Calculated properties

Pb2HgS3(010) surface (space group C2/m, monoclinic), 14.8-Å-thick slab
functional: r2SCAN
surface energy: 0.22 J m-2

MnFeB2 (space group Amm2), (010) surface, 8.7 Å film
functional: LDA
remark: doubtful: it includes the strain energy of another functional's geometry
surface energy: 3.87 J m-2

IrRh2In3 (space group Cmmm), (010) surface, 6.6 Å film
functional: PET-OMat-S (machine-learned potential)
surface energy: 1.08 J m-2

SrZn(001) surface (space group Pnma, orthorhombic), 6.2-Å-thick slab
functional: optB88-vdW
remark: doubtful: it includes the strain energy of another functional's geometry
surface energy: 0.59 J m-2

Au3Sn2Ge2(001) surface (space group C2/m, monoclinic), 12.5-Å-thick slab
functional: AM05
remark: doubtful: it includes the strain energy of another functional's geometry
surface energy: 0.77 J m-2

RbZnP(11-20) surface (space group P-6m2, hexagonal), 8.1-Å-thick slab
functional: PBEsol
surface energy: 0.48 J m-2

NbPdSi(110) surface (space group Pnma, orthorhombic), 6.5-Å-thick slab
functional: PET-OMAD-S (machine-learned potential)
surface energy: 2.36 J m-2

ScCrO4 (space group I41/amd), (110) surface, 9.5 Å film
functional: MACE-MPA-0 (machine-learned potential)
surface energy: 0.57 J m-2

NiAgBi2 (space group P-3m1), (11-20) surface, 12.9 Å film
functional: r2SCAN+rVV10
surface energy: 0.88 J m-2

ScTi5Co6 (space group Immm), (001) surface, 6.3 Å film
functional: PET-OMat-S (machine-learned potential)
surface energy: 1.97 J m-2

Cs2SiH6(110) surface (space group Fm-3m, cubic), 5.9-Å-thick slab
functional: HSE06
surface energy: 0.16 J m-2

ZrTiSn(100) surface (space group I4/mmm, tetragonal), 4.0-Å-thick slab
functional: PET-OMat-S (machine-learned potential)
surface energy: 1.61 J m-2

MoAl(100) surface (space group P4/nmm, tetragonal), 4.8-Å-thick slab
functional: WC
remark: doubtful: it includes the strain energy of another functional's geometry
surface energy: 2.81 J m-2

Ru4Ir4Ni(001) surface (space group I4/mmm, tetragonal), 7.5-Å-thick slab
functional: BEEF-vdW
remark: doubtful: it includes the strain energy of another functional's geometry
surface energy: 2.91 J m-2

BaSnS3(010) surface (space group Pnma, orthorhombic), 7.9-Å-thick slab
functional: MACE-MPA-0 (machine-learned potential)
surface energy: 0.28 J m-2

Sc5GeTe5(100) surface (space group C2/m, monoclinic), 18.1-Å-thick slab
functional: PBEsol
surface energy: 1.02 J m-2

CaCu2GeSe4 (space group I-42m), (100) surface, 12.2 Å film
functional: HSE06
surface energy: 0.59 J m-2

Ga2BP3 (space group P3m1), (11-20) surface, 7.3 Å film
functional: PBEsol
surface energy: 0.71 J m-2

AgAlS2 (space group Pna21), (100) surface, 13.2 Å film
functional: r2SCAN
surface energy: 0.54 J m-2

Ti5WRu4(101) surface (space group P4/mmm, tetragonal), 9.0-Å-thick slab
functional: mBEEF
remark: doubtful: it includes the strain energy of another functional's geometry
surface energy: 2.98 J m-2

Sn5As4P(001) surface (space group I4/mmm, tetragonal), 14.2-Å-thick slab
functional: PET-MAD-S 1.6 (machine-learned potential)
surface energy: 0.47 J m-2

HfVO4(001) surface (space group Pmmm, orthorhombic), 10.0-Å-thick slab
functional: LDA
remark: doubtful: it includes the strain energy of another functional's geometry
surface energy: 0.99 J m-2

AgCdInSe3(010) surface (space group Cm, monoclinic), 8.5-Å-thick slab
functional: PBEsol+D3(BJ)
remark: doubtful: it includes the strain energy of another functional's geometry
surface energy: 0.58 J m-2

elpasolite Rb2NaNiF6(110) surface, 5.9-Å-thick slab
functional: r2SCAN+rVV10
remark: doubtful: it includes the strain energy of another functional's geometry
surface energy: 0.41 J m-2